Computed values

GaAs, point defect Cd_Ga, defect charge of -1 by DFT-r2SCAN (remark: such values missed their lab check; one k-point can split like atoms by about 0.3 eV) → initial-state As 3d BE shift vs. the perfect crystal (avg. of 4 atoms, 2.6 Å from defect center) -0.62 eV